Computed values

Task: estimate the DFT (PBE) result for SnSi3C4 [Amm2].
Answer: formation energy per atom 0.10 eV per atom

Experimentally, BaC2 (I4/mmm) has a formation enthalpy of -17.7 kcal/mol (298 K).
Q: What does DFT (PBEsol) give for BaC2 [R-3m]?
A: The formation energy per atom is 0.19 eV per atom.